Computed values

Compound; Symmetry; Functional; Remark; Result
Ge1 N2 O1 Ti1; No. 9; AM05; -; reciprocal of the direction-averaged inverse hole effective mass 1.859 m0
Bi1 S3 Se1 Tl2 Y1; No. 6; DFT-r2SCAN; -; "reciprocal of the direction-averaged inverse hole effective mass 0.404 m0; frequency of the highest optical mode at Γ in the computed cell 248.1 cm-1; energy relative to the composition-weighted average of YTl2BiS4 and YTl2BiSe4 in their P2/m forms 6.899 meV/atom"
Bi1 Ca2 Li2 Sb1; No. 187; DFT-r2SCAN; -; reciprocal of the direction-averaged inverse hole effective mass 0.177 m0
W3Te2S4; P1; DFT-HSE06; -; reciprocal of the direction-averaged inverse hole effective mass 0.845 m0
Al3 As7 Ga2 Y2; No. 160; r2SCAN+D3(BJ); -; reciprocal of the direction-averaged inverse hole effective mass 0.297 m0
H2 I1 La1; No. 166; vdW-DF-cx; -; "reciprocal of the direction-averaged inverse hole effective mass 0.950 m0; VRH shear modulus G 21.39 GPa; polycrystalline Young's modulus (Hill) 52.43 GPa; elastic stiffness coefficient c11 99.53 GPa; elastic stiffness coefficient c12 24.29 GPa"
I5 In4 K1; No. 87; SG4; -; reciprocal of the direction-averaged inverse hole effective mass 0.482 m0
Fe1 O3 Sb1; No. 6; DFT-r2SCAN; "not the ground state; doubtful"; reciprocal of the direction-averaged inverse hole effective mass 1.378 m0